First-principles data

rhombohedral HfOI2 in R3m, 1 GPa by PBE0 → theoretical smallest direct gap 2.491 eV, median energy of the optical transitions 6.772 eV
rhombohedral Sr3Sb2O8 in R-3m, +2% (0001) biaxial strain by G0W0+BSE → binding energy of the lowest direct exciton 0.976 eV, energy of the lowest bright exciton 4.392 eV, refractive index at 589 nm with excitons 1.846
orthorhombic MnPt2Al in Cmmm, +1% (010) biaxial strain by hybrid DFT (HSE06) (remark: not the ground state) → theoretical band gap 0.0 eV
Sc4FeAl3 in P4/mmm, +0.8% biaxial strain in the (001) plane by OFR2 → density of states within about 0.2 eV of the Fermi level 0.334 states/eV per atom, mean in-plane stress, positive in tension 0.851 GPa
HfPtCuIn in F-43m by DFT (r2SCAN) → lattice constant a 6.469 Å, density 13.54 g/cm³, mean distance to the nearest neighbour 2.801 Å
orthorhombic V11Ir in Immm by DFT (PBEsol) → lowest optical phonon at the zone centre (negative if imaginary) 143.6 cm⁻¹
cubic Be3HgS4 in P-43m by SevenNet-0 (machine-learned potential) (remark: without LO-TO splitting) → highest zone-center phonon frequency 515 cm-1
monoclinic cesium uranyl bromide (Cs2UO2Br4) in C2/m by MACE-MPA-0 (machine-learned potential) → formation energy -2.2 eV/atom